Calculated properties

PET-OMAD-S (machine-learned potential) predicts that the (11-20) surface of WC-type NbN [P-6m2] (8.8 Å film) has a surface energy per unit area of 2.84 J m-2.